Simulation summary

thermal ALD of Mo on Mo(110) from Mo(PhEt)2, then O2, doses: 10 Pa for 2 s then 100 Pa for 10 s, with 5 s purges, PhEt: ethylbenzene / a mean-field microkinetic model on r2SCAN+rVV10//rev-vdW-DF2 (worse than guessing on published processes) (remark: this model missed its lab check; the model has no sink for the precursor's carbon, so any that stays limits growth; saturation is unsure, as dense layers rebuild the surface; no growth of Mo, with solid MoO2 favoured; that may be false, as this functional puts deposition too far uphill) / net Mo growth per cycle (100 °C) 0.00 atoms/nm²